Calculated properties

| Formula | Space group | Case | Functional | Result | observed |
|---|---|---|---|---|---|
| Nb$_3$SiC | #63 | Cu in dilute solid solution | r2SCAN | enthalpy of dissolution per Cu atom -0.08 eV; Cu solution enthalpy at saturation -0.08 eV; ΔV per Cu atom 0.1 Å³; heat of solution at saturation minus that from the element 0.00 eV | - |
| AuHf$_3$N$_2$ (10$\bar{1}$2) | #194 | - | r2SCAN | surface energy γ 1.90 J/m² | - |
| Ba$_2$Pd$_3$PtTl$_2$In$_2$ (102) | #6 | - | r2SCAN | surface energy γ 0.75 J/m² | - |
| LiGdHg$_{10}$Se$_4$S$_8$ | #1 | - | HSE06 | calculated lowest direct bandgap 1.31 eV | - |
| Y4Se5 | I4/m | (001) surface | r2SCAN | r2SCAN E$_{ads}$(H$_2$, molecular) -0.17 eV | - |
| RbAlTiO$_4$ | #33 | - | r2SCAN | average volume per atom 17.1 Å³ per atom | - |
| Ta$_2$CN | #123 | - | r2SCAN | average volume per atom 10.8 Å³ per atom | - |
| MgB2C2 | P2221 | - | PBEsol | shear modulus 104 GPa; E 257 GPa | - |
| Cs3W2Si2N8 | P-4m2 | - | r2SCAN | theoretical density 5.54 g/cm³; energy above the convex hull of competing phases 48 meV per atom; E$_{coh}$ per atom 5.17 eV/atom; DOS at the Fermi level 0.28 per eV per atom | - |
| ScWN3 | C2/c | - | HSE06 | calculated lowest direct bandgap 2.98 eV; calculated electronic band gap E$_g$ with SOC included 2.88 eV | - |
| AgCuSe | Cmcm | - | r2SCAN | shear modulus 15 GPa; E 40 GPa | - |
| RbGaTe$_2$ | #140 | - | G₀W₀@r²SCAN | calculated G0W0 band gap 2.06 eV | - |
| ordered TiGe$_{0.5}$Si$_{1.5}$ | #20 | - | r2SCAN | average volume per atom 14.4 Å³ per atom | - |
| Ca$_2$SnO$_4$ | #55 | - | DD-r²SCANH with spin-orbit coupling | calculated electronic band gap 5.74 eV | band gap 5.05 eV |
| BaSr$_5$V$_2$O$_8$(AsO$_4$)$_2$ | #2 | - | r2SCAN | total (electronic + ionic) dielectric constant 20.7 | - |
| LaIn$_2$ | #74 | - | r2SCAN | formation energy from the elements -0.67 eV/atom | - |
| Be$_8$Hf$_9$N$_{18}$ (001) | #8 | - | r2SCAN | surface energy γ 1.54 J/m² | - |
| Bi4CrWO12 | C2 | - | r²SCAN+U | formation energy from the elements -1.67 eV/atom | - |
| Tl2Sc6Sb3Te6 | P-31m | - | r2SCAN | calculated electronic band gap 0.00 eV | - |
| SrCa$_2$B$_{12}$O$_{21}$ | #31 | - | r2SCAN | E 294 GPa | - |
| AcI$_3$ | #11 | - | r²SCAN+rVV10 | theoretical density 5.83 g/cm³; energy above the convex hull of competing phases 32 meV per atom; E$_{coh}$ per atom 3.86 eV/atom | - |
| RbNaDy2O4 | P63/mmc | - | r2SCAN | bulk modulus B$_0$ 90 GPa | - |
| Ga$_2$MoO$_6$ | #136 | - | r²SCAN+U | average volume per atom 10.3 Å³ per atom | - |
| W3MoSe8 | P-6m2 | - | HSE06+D3 | formation energy from the elements -0.67 eV/atom | - |
| Na$_4$Pb$_2$Si$_3$O$_{12}$ | #167 | - | HSE06 | calculated electronic band gap 3.29 eV | - |
| ordered W$_{0.5}$Mo$_{0.5}$O$_3$ | #4 | - | r²SCAN+rVV10 | formation energy from the elements -2.21 eV/atom | - |
| Ra$_2$MgH$_2$O$_2$ | #139 | substitutional K on the Ra site | derived from HSE06, and from the study of a defect (r²SCAN, against HSE06's band edges) | distance from the dopant's acceptor transition level to the nearer of the VBM and CBM 1.91 eV | - |
| YSi$_3$ | #139 | - | r2SCAN | shear modulus 54 GPa; E 136 GPa | - |
| PrPd3Be2 | Pnma, No. 62 | - | r2SCAN | average volume per atom 15.8 Å³ per atom | - |
| Ti$_3$NiSi$_3$ | #12 | - | r2SCAN | average volume per atom 14.1 Å³ per atom | - |
| OsSeS | #29 | - | r2SCAN | average volume per atom 16.3 Å³ per atom | - |
| Ti$_6$Ta$_3$Sn$_4$C$_6$ | #166 | - | r2SCAN | net spin moment 0.00 μ_B/atom | - |